Simulation summary

## O migration along the Σ9 (114)[1-10] symmetrical tilt grain boundary in fcc Cu
r²SCAN results
remark: this method missed its lab check
Q = E_f + Em along [1-10] (E_f = 0 if no defect must form): 0.48 eV
Q = E_f + Em along [22-1] (E_f = 0 if no defect must form): 1.11 eV
activation energy in the easiest direction minus the bulk value: -0.12 eV
lowest grain-boundary diffusion activation energy relative to bulk, including the segregation energy: -0.81 eV